Within HISS, CoVO4(110) surface in Cmcm, No. 63 (slab thickness = 13.5 Å) (remark: doubtful) is found to have an E_vac − E_VBM of 7.01 eV.

The (11-20) surface of AgF2H in R-3m (9.2 Å film) was studied in WC, where its E_vac − E_VBM equals 5.86 eV.

Within HSE06+D3, a freestanding sheet of Hf3S5Te in P31m, No. 157 (number of layers: 2) is found to have an E_vac − E_VBM of 6.36 eV.

Within HSE, the (001) surface of NiSeS in P213 (8.5 Å film) is found to have an E_vac − E_VBM of 5.23 eV.

Within GGA-PBEsol, the (11-20) surface of Cs5CuSb2 in R-3m (15.9 Å film) is found to have an E_vac − E_VBM of 2.15 eV.

BaDy2NiO5(100) surface in Immm, No. 71 (slab thickness = 5.6 Å) was studied in GGA-PBEsol, where its E_vac − E_VBM equals 2.82 eV.

ordered Sc0.5In0.25Al0.25N(110) surface in P4mm, No. 99 (slab thickness = 4.5 Å) was studied in r²SCAN, where its E_vac − E_VBM equals 4.05 eV.

Within vdW-DF-cx, a sheet of Te2As2S in R-3m (2 layers) is found to have an E_vac − E_VBM of 4.90 eV.

Cs2TlCl5(100) surface in I4mm, No. 107 (slab thickness = 11.6 Å) was studied in SOGGA, where its E_vac − E_VBM equals 7.05 eV.

Within HSEsol, CsTiSeS2(110) surface in P-1, No. 2 (slab thickness = 10.3 Å) is found to have an E_vac − E_VBM of 4.48 eV.

Within HSE, CaCu2S2(11-20) surface in P-3m1, No. 164 (slab thickness = 7.7 Å) is found to have an E_vac − E_VBM of 4.61 eV.

Within r²SCAN+rVV10, a sheet of Bi2SSeI2 in Pm (3 layers) (remark: doubtful) is found to have an E_vac − E_VBM of 6.07 eV.

ordered In0.4Al0.6P0.4As0.6(100) surface in Imm2, No. 44 (slab thickness = 6.1 Å) was studied in HSE, where its E_vac − E_VBM equals 5.52 eV.

MgAg2SiSSe3(010) surface in Cm, No. 8 (slab thickness = 12.2 Å) was studied in r²SCAN, where its E_vac − E_VBM equals 5.92 eV.

Within r²SCAN, a freestanding sheet of Bi2In2Sb2Te9 is found to have an E_vac − E_VBM of 5.23 eV.

LuScO3(11-20) surface in P6_3/mmc, No. 194 (slab thickness = 7.0 Å) was studied in TM, where its E_vac − E_VBM equals 4.84 eV.

Within LDA, the (010) surface of SrH2PbO2Br2 in Cm (10.1 Å film) is found to have an E_vac − E_VBM of 5.77 eV.

RbMgAgTe2(100) surface in I-4m2, No. 119 (slab thickness = 9.0 Å) was studied in HISS+SOC, where its E_vac − E_VBM equals 4.83 eV.

Within HSE, Zn2NBr(100) surface in Pna2_1, No. 33 (slab thickness = 9.3 Å) is found to have an E_vac − E_VBM of 6.32 eV.

Within HSE03, ordered Cd0.8Zn0.2S0.8Te0.2(100) surface in Imm2, No. 44 (slab thickness = 8.3 Å) is found to have an E_vac − E_VBM of 5.48 eV.

A freestanding sheet of NaTaOCl4 in C2/m, No. 12 (number of layers: 2) was studied in MVS (remark: doubtful: the cells may differ in a second way, such as a distortion that only some of them made, so their differences needn't come from the stated change), where its E_vac − E_VBM equals 8.58 eV.

Within HSE, CsAc2F7(100) surface in Cmmm, No. 65 (slab thickness = 7.8 Å) is found to have an E_vac − E_VBM of 8.71 eV.

The (11-20) surface of MgLuAlO4 in R3m (8.4 Å film) was studied in HSE, where its E_vac − E_VBM equals 6.41 eV.

A freestanding sheet of MoTlOI4 in C2, No. 5 (number of layers: 2) was studied in HISS (remark: not the ground state), where its E_vac − E_VBM equals 6.47 eV.